With B3LYP-D4/C-PCM with no outer waters, we obtain for [Cu(C7H6N2)(OH)(H2O)4]+ in water (octahedral, doublet, ligand bound by 1 ring N, protonated at ring N; ligand, in any protonation state: benzimidazole) a Cu–N(ring) distance of 1.984 angstrom, a length of the Cu–O(H) bond of 1.893 angstrom, a d_min(Cu–OH2) of 2.231 angstrom and a largest Cu–O_w bond distance of 2.326 angstrom.

With B3LYP-D4/C-PCM with no outer waters, we obtain for [Cu(C3H3N2)2]- in aqueous media (linear, singlet, ligand bound by 2 ring N; ligand, in any protonation state: pyrazole) a Cu–N(ring) distance of 1.877 angstrom.

Calculations on [Cu(C2H4N4)(H2O)5]²⁺ in aqueous solution (octahedral, doublet, ligand bound by 1 ring N, protonated at ring N; ligand, in any protonation state: 3-amino-1,2,4-triazole) with B3LYP-D4/C-PCM with no outer waters yield a Cu–N(ring) distance of 1.969 angstrom, a d_min(Cu–OH2) of 2.025 angstrom and a largest Cu–O_w bond distance of 2.377 angstrom.

Calculations on [Cu(C3H4N2)2]+ in water (linear, singlet, ligand bound by 2 ring N, protonated at ring N ×2; ligand, in any protonation state: imidazole) with B3LYP-D4/C-PCM with no outer waters yield a Cu–N(ring) distance of 1.889 angstrom.

With B3LYP-D4/C-PCM with no outer waters, we obtain for [Cu(C2H4N4)(H2O)2]+ in water (T-shaped, singlet, ligand bound by 1 ring N, protonated at ring N; ligand, in any protonation state: 3-amino-1,2,4-triazole) a Cu–N(ring) distance of 1.906 angstrom, a d_min(Cu–OH2) of 1.966 angstrom and a largest Cu–O_w bond distance of 2.388 angstrom.